Calculated properties

PtAu [P4/mmm]
functional: optB88-vdW
remark: doubtful
D(E) averaged from about 0.4 eV below to about 0.4 eV above E_F: 0.840 states/eV per atom

LaMn2Si2 [I4/mmm], (101) surface, 7.4 Å film
functional: DFT-PBE
work function Φ: 4.2 eV

WSiC2 [P63mc], neutral Si interstitial, 32-atom cell, from the pure elements
functional: MACE-MPA-0 (machine-learned potential)
E_f: 1.8 eV

HfZrO4 [P21/m], (010) surface, 3.6 Å film
functional: DFT (LDA)
E_vac − E_CBM: 2.8 eV

In2GaAsSb2 [Imm2], (010) surface, 20.2 Å film
functional: DFT-PBE
E_vac − E_CBM: 4.5 eV

3C-gallium phosphide
functional: PBEsol+D3
longitudinal sound velocity v_l (polycrystalline): 6.175 km s⁻¹
v_t (polycrystal): 3.490 km s⁻¹
Debye characteristic temperature from elastic data: 423.6 K
experiment: longitudinal speed of sound = 6.32 km/s (298 K), transverse speed of sound = 3.75 km/s, Debye temperature = 460 K (cubic)

CdSiAs2 [R3m]
functional: PET-OMat-S (machine-learned potential)
G_H: 14.39 GPa
VRH Young's modulus: 39.42 GPa
elastic constant C11: 65.71 GPa
elastic constant C12: 50.43 GPa
elastic constant C13: 31.52 GPa
elastic constant C33: 97.18 GPa

TiTaC2(11-20) surface [R-3m], 6.2 Å thin film
functional: SevenNet-l3i5 (machine-learned potential)
surface formation energy: 2.9 J m⁻²